First-principles data

formula; space group; system; method; remark; result
Mo3Ir; Pm-3n; pressurized to 5 GPa; PBEsol; -; average volume per atom 14.8 Å^3/atom
Cs2TiF4Cl2; C2/m; pressurized to 1 GPa; r2SCAN; without LO-TO splitting; highest Γ-point phonon frequency 590 cm-1
BaSrSe2O6; R-3; -; SevenNet-0+D3(BJ) (machine-learned potential); -; formation enthalpy -1.96 eV atom⁻¹
Zr2AgGa; P4/mmm; -; PET-MAD-S 1.6 (machine-learned potential); -; average volume per atom 19.1 Å^3/atom
VIrCo; P63/mmc; -; HSE06; -; lowest zone-centre optic mode frequency (negative when imaginary) 129.3 cm-1
PdFe8; I4/mmm; -; PBEsol; -; "vt (polycrystal) 2.876 km s⁻¹; θD from the mean sound velocity 422.7 K"
CrIr5; P-62m; -; PBEsol; -; lowest zone-centre optic mode frequency (negative when imaginary) 130.5 cm-1
TiNbRu4Al2; P4/mmm; -; GAM; -; average volume per atom 14.3 Å^3/atom
Ta4GaC2As; P-6m2; -; MACE-MPA-0 (machine-learned potential); -; formation enthalpy -0.56 eV atom⁻¹
RhPdZnAl; P4mm; pressurized to 6 GPa; PBEsol; -; average volume per atom 13.1 Å^3/atom
BaY2O4; Fd-3m; -; GAM; -; formation enthalpy -2.91 eV atom⁻¹
In2PAs; P3m1; (0001) in-plane biaxial strain of -1.2%; HSE06; -; calculated E_gap 0.63 eV
CoPtSi; F-43m; -; r2SCAN; -; bulk modulus 221 GPa
CaZnGa2Al; I-4m2; -; HISS; -; calculated E_gap 0.00 eV
LiIrS2; R-3m; -; r2SCAN+D3(BJ); -; calculated E_gap 1.28 eV
SrCaMgAs2; Cmc21; -; PET-OMat-S+D3(BJ) (machine-learned potential); -; formation enthalpy -1.11 eV atom⁻¹